## Ti2CoCu (space group P4mm)
EAM (force field) results
c$_{44}$: 79.83 GPa
ν$_H$: 0.370
longitudinal acoustic velocity (polycrystalline average): 5.119 km/s
transverse acoustic velocity v$_T$ in polycrystalline form: 2.325 km/s
Debye temperature Θ$_D$ from the average sound velocity: 320.0 K

## AlCs$_2$HF$_4$ (space group P4/mmm, No. 123)
r²SCAN results
c$_{44}$: 19.46 GPa
mixing enthalpy with respect to P4/mmm Cs$_2$AlF$_5$ and P4/mmm Cs$_2$AlH$_5$: 26.78 meV per atom
ν$_H$: 0.251
longitudinal acoustic velocity (polycrystalline average): 3.598 km/s
transverse acoustic velocity v$_T$ in polycrystalline form: 2.074 km/s
Debye temperature Θ$_D$ from the average sound velocity: 249.9 K

## Pb2SnS2Se (space group P-3m1)
SevenNet-l3i5 (machine-learned potential) results
c$_{44}$: 36.45 GPa
ν$_H$: 0.302
longitudinal acoustic velocity (polycrystalline average): 3.465 km/s
transverse acoustic velocity v$_T$ in polycrystalline form: 1.845 km/s
Debye temperature Θ$_D$ from the average sound velocity: 203.8 K

## Au$_4$Sc (space group I4/m, No. 87)
MACE-MPA-0 (machine-learned potential) results
c$_{44}$: 44.93 GPa
ν$_H$: 0.389
longitudinal acoustic velocity (polycrystalline average): 3.370 km/s
transverse acoustic velocity v$_T$ in polycrystalline form: 1.438 km/s
Debye temperature Θ$_D$ from the average sound velocity: 183.9 K

## Nb$_3$Ti$_3$GeSi$_2$ (space group P$\bar{6}$2m, No. 189)
MACE-MPA-0 (machine-learned potential) results
c$_{44}$: 138.9 GPa
ν$_H$: 0.250
longitudinal acoustic velocity (polycrystalline average): 7.073 km/s
transverse acoustic velocity v$_T$ in polycrystalline form: 4.085 km/s
Debye temperature Θ$_D$ from the average sound velocity: 537.6 K

## Hf4NiGe (space group I422)
PET-OMat-S (machine-learned potential) results
c$_{44}$: 48.01 GPa
ν$_H$: 0.361
longitudinal acoustic velocity (polycrystalline average): 3.660 km/s
transverse acoustic velocity v$_T$ in polycrystalline form: 1.709 km/s
Debye temperature Θ$_D$ from the average sound velocity: 215.2 K

## Au4Ag3Al (space group P4/mmm)
PET-OMat-S (machine-learned potential) results
c$_{44}$: 37.74 GPa
ν$_H$: 0.408
longitudinal acoustic velocity (polycrystalline average): 3.201 km/s
transverse acoustic velocity v$_T$ in polycrystalline form: 1.261 km/s
Debye temperature Θ$_D$ from the average sound velocity: 163.9 K

## GaCdSbSe (space group R3m, No. 160)
GGA-PBEsol results
c$_{44}$: 19.48 GPa
ν$_H$: 0.302
longitudinal acoustic velocity (polycrystalline average): 3.835 km/s
transverse acoustic velocity v$_T$ in polycrystalline form: 2.044 km/s
Debye temperature Θ$_D$ from the average sound velocity: 223.0 K

## Pt2AgS3 (space group P-3m1)
PET-OMat-S+D3(BJ) (machine-learned potential) results
c$_{44}$: 22.99 GPa
max. Γ phonon freq. (computed cell): 351.9 1/cm
ν$_H$: 0.342
longitudinal acoustic velocity (polycrystalline average): 3.571 km/s
transverse acoustic velocity v$_T$ in polycrystalline form: 1.748 km/s
Debye temperature Θ$_D$ from the average sound velocity: 223.5 K

## Pd$_2$Pt$_3$Fe$_5$ (space group P4/mmm, No. 123)
MACE-MPA-0 (machine-learned potential) results
c$_{44}$: 100.4 GPa
ν$_H$: 0.311
longitudinal acoustic velocity (polycrystalline average): 4.795 km/s
transverse acoustic velocity v$_T$ in polycrystalline form: 2.512 km/s
Debye temperature Θ$_D$ from the average sound velocity: 346.5 K

## Ir$_2$Fe (space group P$\bar{3}$m1, No. 164)
MACE-MPA-0 (machine-learned potential) results
c$_{44}$: 121.5 GPa
ν$_H$: 0.274
longitudinal acoustic velocity (polycrystalline average): 5.231 km/s
transverse acoustic velocity v$_T$ in polycrystalline form: 2.918 km/s
Debye temperature Θ$_D$ from the average sound velocity: 404.0 K

## GaPdLa (space group P$\bar{6}$m2, No. 187)
MACE-MPA-0 (machine-learned potential) results
c$_{44}$: 25.35 GPa
ν$_H$: 0.398

## Ti3Bi (space group I4/mcm)
PET-OMAD-S (machine-learned potential) results
c$_{44}$: 30.89 GPa
ν$_H$: 0.301
longitudinal acoustic velocity (polycrystalline average): 4.418 km/s
transverse acoustic velocity v$_T$ in polycrystalline form: 2.357 km/s
Debye temperature Θ$_D$ from the average sound velocity: 296.0 K

## FePt4Ni3 (space group I4/mmm)
EAM (force field) results
c$_{44}$: 88.24 GPa
ν$_H$: 0.381
longitudinal acoustic velocity (polycrystalline average): 4.151 km/s
transverse acoustic velocity v$_T$ in polycrystalline form: 1.818 km/s
Debye temperature Θ$_D$ from the average sound velocity: 262.2 K

## CuPt$_2$Co (space group R3m, No. 160)
EAM (force field) results
c$_{44}$: 53.99 GPa
ν$_H$: 0.360
longitudinal acoustic velocity (polycrystalline average): 4.110 km/s
transverse acoustic velocity v$_T$ in polycrystalline form: 1.921 km/s
Debye temperature Θ$_D$ from the average sound velocity: 272.2 K

## AgYLaCa (space group P4mm, No. 99)
SevenNet-l3i5 (machine-learned potential) results
c$_{44}$: 12.35 GPa
ν$_H$: 0.318
longitudinal acoustic velocity (polycrystalline average): 3.261 km/s
transverse acoustic velocity v$_T$ in polycrystalline form: 1.686 km/s
Debye temperature Θ$_D$ from the average sound velocity: 178.2 K

## Nb$_2$CSTe (space group P3m1, No. 156)
SevenNet-l3i5+D3(BJ) (machine-learned potential) results
c$_{44}$: 3.00 GPa
ν$_H$: 0.367

## Cd5S3Te2 (space group R3m)
GGA-PBEsol results
c$_{44}$: 12.91 GPa
ν$_H$: 0.362
longitudinal acoustic velocity (polycrystalline average): 3.631 km/s
transverse acoustic velocity v$_T$ in polycrystalline form: 1.687 km/s
Debye temperature Θ$_D$ from the average sound velocity: 185.8 K

## ordered In$_{0.6}$Al$_{0.4}$As$_{0.2}$Sb$_{0.8}$ (space group I$\bar{4}$m2, No. 119)
GGA-PBEsol results
c$_{44}$: 30.49 GPa
ν$_H$: 0.290
Vickers hardness (empirical model): 3.596 GPa
longitudinal acoustic velocity (polycrystalline average): 3.951 km/s
transverse acoustic velocity v$_T$ in polycrystalline form: 2.147 km/s
Debye temperature Θ$_D$ from the average sound velocity: 227.3 K

## ordered Hg$_{0.5}$Zn$_{0.5}$Te (space group P3m1, No. 156)
GGA-PBEsol results
c$_{44}$: 14.78 GPa
ν$_H$: 0.329
longitudinal acoustic velocity (polycrystalline average): 3.117 km/s
transverse acoustic velocity v$_T$ in polycrystalline form: 1.573 km/s
Debye temperature Θ$_D$ from the average sound velocity: 166.8 K

## ordered Rb$_{0.5}$K$_{0.5}$ZnP (space group P$\bar{3}$m1, No. 164)
MACE-MPA-0+D3(BJ) (machine-learned potential) results
c$_{44}$: 16.30 GPa
ν$_H$: 0.245
longitudinal acoustic velocity (polycrystalline average): 4.447 km/s
transverse acoustic velocity v$_T$ in polycrystalline form: 2.583 km/s
Debye temperature Θ$_D$ from the average sound velocity: 291.5 K

## Ag$_7$Pd$_2$ (space group P$\bar{3}$1m, No. 162)
PET-OMat-S (machine-learned potential) results
c$_{44}$: 25.57 GPa
ν$_H$: 0.365
longitudinal acoustic velocity (polycrystalline average): 3.675 km/s
transverse acoustic velocity v$_T$ in polycrystalline form: 1.695 km/s
Debye temperature Θ$_D$ from the average sound velocity: 220.5 K

## Al$_3$AgNi$_2$ (space group P3m1, No. 156)
EAM (force field) results
remark: doubtful: it relaxed to a cell whose proportions differ from the given one's by over 8%
c$_{44}$: 33.67 GPa
ν$_H$: 0.339
longitudinal acoustic velocity (polycrystalline average): 5.219 km/s
transverse acoustic velocity v$_T$ in polycrystalline form: 2.575 km/s
Debye temperature Θ$_D$ from the average sound velocity: 348.8 K

## Ga$_3$Co$_2$RhZr$_3$ (space group P$\bar{6}$2m, No. 189)
PET-OMat-S (machine-learned potential) results
c$_{44}$: 89.70 GPa
ν$_H$: 0.309
longitudinal acoustic velocity (polycrystalline average): 5.312 km/s
transverse acoustic velocity v$_T$ in polycrystalline form: 2.795 km/s
Debye temperature Θ$_D$ from the average sound velocity: 368.2 K

## ordered Ba$_3$Mo$_{0.5}$W$_{0.5}$O$_6$ (space group R$\bar{3}$, No. 148)
PET-MAD-S 1.6+D3(BJ) (machine-learned potential) results
c$_{44}$: 19.13 GPa
max. Γ phonon freq. (computed cell): 786.8 1/cm
mixing enthalpy with respect to R$\bar{3}$ Ba$_3$MoO$_6$ and R$\bar{3}$ Ba$_3$WO$_6$: 1.021 meV per atom
ν$_H$: 0.380
longitudinal acoustic velocity (polycrystalline average): 4.610 km/s
transverse acoustic velocity v$_T$ in polycrystalline form: 2.027 km/s

## NiPtY (space group P$\bar{6}$2m, No. 189)
PET-OMat-S (machine-learned potential) results
c$_{44}$: 50.79 GPa
ν$_H$: 0.347
longitudinal acoustic velocity (polycrystalline average): 4.166 km/s
transverse acoustic velocity v$_T$ in polycrystalline form: 2.014 km/s
Debye temperature Θ$_D$ from the average sound velocity: 258.6 K

## Al$_4$ZnAg$_3$Sr$_2$ (space group P$\bar{4}$m2, No. 115)
PET-OMAD-S (machine-learned potential) results
c$_{44}$: 30.51 GPa
ν$_H$: 0.310

## BiMgRb (space group P4/nmm, No. 129)
SevenNet-0 (machine-learned potential) results
c$_{44}$: 9.09 GPa
ν$_H$: 0.269
longitudinal acoustic velocity (polycrystalline average): 2.615 km/s
transverse acoustic velocity v$_T$ in polycrystalline form: 1.471 km/s
Debye temperature Θ$_D$ from the average sound velocity: 145.4 K

## Ca2Pd (space group P-62m)
PET-OMat-S (machine-learned potential) results
c$_{44}$: 22.95 GPa
ν$_H$: 0.323
longitudinal acoustic velocity (polycrystalline average): 3.868 km/s
transverse acoustic velocity v$_T$ in polycrystalline form: 1.979 km/s
Debye temperature Θ$_D$ from the average sound velocity: 218.6 K

## AgBa$_2$LiP$_2$ (space group P$\bar{6}$m2, No. 187)
SevenNet-0+D3(BJ) (machine-learned potential) results
c$_{44}$: 19.22 GPa
ν$_H$: 0.310
longitudinal acoustic velocity (polycrystalline average): 4.141 km/s
transverse acoustic velocity v$_T$ in polycrystalline form: 2.174 km/s
Debye temperature Θ$_D$ from the average sound velocity: 246.9 K

## Ga$_3$InBP$_5$ (space group R3m, No. 160)
PET-MAD-S 1.6+D3(BJ) (machine-learned potential) results
c$_{44}$: 44.44 GPa
ν$_H$: 0.263
Vickers hardness (empirical model): 7.543 GPa
longitudinal acoustic velocity (polycrystalline average): 6.058 km/s
transverse acoustic velocity v$_T$ in polycrystalline form: 3.436 km/s
Debye temperature Θ$_D$ from the average sound velocity: 424.7 K

## Co$_2$Ir (space group P$\bar{6}$m2, No. 187)
r²SCAN results
remark: not the ground state; doubtful
c$_{44}$: 102.3 GPa
ν$_H$: 0.319
longitudinal acoustic velocity (polycrystalline average): 5.381 km/s
transverse acoustic velocity v$_T$ in polycrystalline form: 2.776 km/s
Debye temperature Θ$_D$ from the average sound velocity: 401.1 K